First-principles data

Calculations on the third activated complex of the reaction in which HF splits the tantalum–oxygen bond of TaO(OH)2-OTaO(OH)2 (a cluster mimicking Ta2O5) in aqueous solution (4 further explicit waters, etchant at 1 mol/L, a path on which the metal first binds the new group; at this point: Ta-O breaks) with ωB97M-V/SMD//B3LYP-D4 (remark: the vibrations don't confirm a saddle) yield a Ta–O(leaving group) Wiberg bond index of 0.04, an IAO-derived charge of the tantalum center of 1.97 e and an intrinsic atomic orbital (IAO) charge of the departing oxygen of -0.78 e.

Calculations on the first transition state in the aqueous cleavage of the Ta-O bond of TaO(OH)2-OTaO(OH)2 (a cluster model of Ta2O5) by F⁻ (6 further explicit waters, etchant at 1 mol/L, a path on which the metal first binds the new group; at this point: Ta-F forms) with ωB97M-V/SMD//B3LYP-D4 yield a Ta–O(leaving group) Wiberg bond index of 0.71, an IAO-derived charge of the tantalum center of 1.93 e, an intrinsic atomic orbital (IAO) charge of the departing oxygen of -0.80 e and a WBI of the forming Ta–F bond of 0.05.